First-principles data

Ga7P2As3Sb2 in P1, Cd substituting for Ga (site 7 of 7), 1 in 14 / HSE06 hybrid DFT (remark: doubtful: it includes the strain energy of another functional's geometry) / substitution energy: 0.96 eV
PdPt₅ in P4/mmm, (1 1 0)-oriented surface, d_slab = 7.8 Å / GAM / density of states within about 0.2 eV of the Fermi level: 1.821 states/eV per atom